compound  space group  system  method  remark  result
chalcopyrite SnCdSb2  -  -  DFT (r2SCAN)  -  heat of formation -0.09 eV per atom
Ga2Cu2TeSe3  C2, #5  -  hybrid DFT (HSE06)  -  calculated minimum direct band gap 1.31 eV; calculated energy gap including spin-orbit interaction 1.21 eV; density ρ 5.58 g/cc; E_hull (compound itself excluded from the hull) 14 meV atom⁻¹
MnTb2C4  Ibam, #72  -  r2SCAN, for the best-conducting or the mean polarisation  above a zero of ε1 at 0.20 eV that is too damped to count  lowest plasmon resonance energy (max-conductivity or avg. polarization) 16.87 eV
BiGeTe3  R-3, #148  -  r2SCAN+rVV10  -  total magnetic moment per atom 0.00 μB/atom
HgPd3Sr4  Pmm2, #25  -  Ziman's formula (on r2SCAN's electron-phonon coupling, with PBEsol's spin-orbit correction)  -  (1/ρ)(dρ/dT) of the phonon-limited resistivity at 300 K in r2SCAN with any SOC correction 0.341 % per K
Ba2GeTe4  P21/m, #11  -  hybrid DFT (HSE06)  -  calculated band-gap energy 1.24 eV
Ca2ZnO3  Cmc21  -  DFT (r2SCAN)  -  modulus of rigidity 32 GPa; Young's modulus of elasticity 88 GPa
Ba3Sn2O7  I4/mmm  (001) surface  r2SCAN+rVV10  -  ionization potential (IP) 3.95 eV